| compound | space group | theory | result | observed |
|---|---|---|---|---|
| FeF$_{2}$ | Imma | r2SCAN+U | density 2.79 g/cm³; energy above competing phases 173 meV/atom | FeF2 (rutile, P42/mnm): density = 4.28 g/cm³ |
| VSO$_{4}$·H$_{2}$O | C2/c | r²SCAN | density 2.99 g/cm³; cohesive energy 4.52 eV/atom | - |
| Ra$_{2}$BaUO$_{6}$ | P$\bar{1}$ | r²SCAN | density 7.26 g/cm³; cohesive energy 5.93 eV/atom | - |
| K2MnS2 | Ibam | r²SCAN | density 2.45 g/cm³; energy above competing phases -41 meV/atom; cohesive energy 3.52 eV/atom | - |
| LaRu$_{2}$IrBe$_{2}$ | Cmmm | r²SCAN | density 10.12 g/cm³; cohesive energy 5.55 eV/atom; states at Fermi level 0.62 per eV per atom | - |
| TiTaB4 | Cmcm | r²SCAN | density 8.54 g/cm³; energy above competing phases 3 meV/atom; cohesive energy 7.17 eV/atom; states at Fermi level 0.23 per eV per atom | - |
| ReCl$_{2}$F$_{2}$ | I4/mmm | r2SCAN+rVV10 | density 4.45 g/cm³; energy above competing phases 149 meV/atom; cohesive energy 3.92 eV/atom | - |
| Sm$_{2}$Zn$_{6}$Ge$_{3}$ | P$\bar{6}$2m | r²SCAN | density 7.55 g/cm³; energy above competing phases -8 meV/atom; states at Fermi level 0.13 per eV per atom | - |
| PbICl | Pnma | PBE | density 5.66 g/cm³; energy above competing phases 32 meV/atom; cohesive energy 2.80 eV/atom | - |
| BiScS$_{2}$I$_{2}$ | P2$_{1}$/m | r2SCAN+D4 | density 4.78 g/cm³; energy above competing phases 66 meV/atom | - |
| RbMnCl$_{4}$ | P2$_{1}$/c | r2SCAN+U | density 2.71 g/cm³; energy above competing phases 38 meV/atom | - |
| Y2Mn7O10 | Pm | r2SCAN+U | density 4.61 g/cm³; energy above competing phases 87 meV/atom | - |
| BaFeNiAs$_{2}$ | P4/nmm | r²SCAN | density 6.40 g/cm³; energy above competing phases 8 meV/atom; cohesive energy 4.13 eV/atom; states at Fermi level 0.55 per eV per atom | - |
| LiO$_{3}$ | Fdd2 | r²SCAN | density 1.92 g/cm³; energy above competing phases 189 meV/atom; cohesive energy 3.11 eV/atom | - |
| Heusler GdAg$_{2}$In | - | r²SCAN | density 9.47 g/cm³; energy above competing phases -17 meV/atom; cohesive energy 3.42 eV/atom; states at Fermi level 0.33 per eV per atom | - |
| RbF·2H$_{2}$O | Ama2 | r2SCAN+rVV10 | density 2.67 g/cm³; cohesive energy 3.62 eV/atom | - |